Computed values

Q: What does v2-sregTM give for NbW3S8 [Pm]?
A: The density of states within about 0.4 eV of the Fermi level is 0.277 states/eV per atom.

Task: estimate the HSE06 hybrid DFT result for Ru substituting for Rh (site 1 of 2) in La8Rh5Co [I-4] (1 in 10).
Answer: substitution energy 1.44 eV